hexagonal Pt₅W [P6̄2m, No. 189], at 4.5 GPa by OFR2 → DOS near EF (about ±0.2 eV) 1.059 states/eV per atom
orthorhombic NiIrMnV [Pmmm, No. 47], -1% [100] uniaxial strain by r2SCAN (remark: doubtful) → DOS near EF (about ±0.2 eV) 0.781 states/eV per atom, average vF 3.244 10⁵ m/s, degree of spin polarisation around EF -39.27 %, max. atomic spin moment ms 3.403 Bohr magnetons, strain energy per atom 0.609 meV atom⁻¹, σ_uniaxial (tensile > 0) -1.534 GPa
HfTa2Ru3 [P4/mmm] by HISS → DOS near EF (about ±0.2 eV) 0.698 states/eV per atom
tetragonal IrRh₂Sb [I4/mmm, No. 139] by PBEsol → DOS near EF (about ±0.2 eV) 1.330 states/eV per atom, average vF 2.466 10⁵ m/s, GH 59.72 GPa, Young's modulus (Voigt–Reuss–Hill average) 165.9 GPa, c11 289.9 GPa, c12 253.2 GPa
trigonal Ga₄N₃As [P3m1, No. 156], -3% [11̄00] uniaxial strain by MVS → DOS near EF (about ±0.2 eV) 0.081 states/eV per atom
orthorhombic Ga₂Pd₃B [Pmm2, No. 25] by r2SCAN+SOC → DOS near EF (about ±0.2 eV) 0.317 states/eV per atom
rhombohedral InZnAuBa [R3m, No. 160] by sX-LDA → DOS near EF (about ±0.2 eV) 0.718 states/eV per atom, average vF 4.331 10⁵ m/s
orthorhombic Cu₂Ni₃La [Cmmm, No. 65] by LDA → DOS near EF (about ±0.2 eV) 0.577 states/eV per atom
trigonal Mo₂NbTaC₂ [P3m1, No. 156] by HSE06 → DOS near EF (about ±0.2 eV) 0.317 states/eV per atom
TiVCSi [P-3m1] by PBEsol → DOS near EF (about ±0.2 eV) 0.407 states/eV per atom, GH 136.5 GPa, Young's modulus (Voigt–Reuss–Hill average) 332.7 GPa, c11 337.4 GPa, c12 96.00 GPa, c13 138.4 GPa
tetragonal Sc₂Si [P4/nmm, No. 129] by vdW-DF-cx → DOS near EF (about ±0.2 eV) 0.832 states/eV per atom
BaPt3P [P4mm] by r2SCAN → DOS near EF (about ±0.2 eV) 0.549 states/eV per atom, polarization-averaged intraband plasma energy 3.972 eV, bare in-plane plasma frequency ωp,ab 3.630 eV, Drude plasma energy ħω_p along the c axis 4.579 eV, (ρλ)_avg over directions 16.73 10⁻¹⁶ Ω m², resistivity–mean free path product in the basal plane 19.20 10⁻¹⁶ Ω m²
Rh2ZnAl [Fm-3m], -1% uniaxial strain along [001] by PBEsol → DOS near EF (about ±0.2 eV) 0.280 states/eV per atom, average vF 7.701 10⁵ m/s, strain energy per atom 0.932 meV atom⁻¹, σ_uniaxial (tensile > 0) -2.287 GPa
dhcp Pd, +1.6% [112̄0] uniaxial strain by LAK → DOS near EF (about ±0.2 eV) 2.186 states/eV per atom, average vF 2.264 10⁵ m/s, strain energy per atom -0.551 meV atom⁻¹, σ_uniaxial (tensile > 0) -0.540 GPa
Au2Ag [I4/mmm] by r2SCAN → DOS near EF (about ±0.2 eV) 0.260 states/eV per atom, average vF 12.72 10⁵ m/s, polarization-averaged intraband plasma energy 8.283 eV, bare in-plane plasma frequency ωp,ab 8.064 eV, Drude plasma energy ħω_p along the c axis 8.705 eV, (ρλ)_avg over directions 9.764 10⁻¹⁶ Ω m²
orthorhombic Mn₂CdNAs [Cmcm, No. 63] by PBEsol → DOS near EF (about ±0.2 eV) 0.503 states/eV per atom, max. atomic spin moment ms 1.637 Bohr magnetons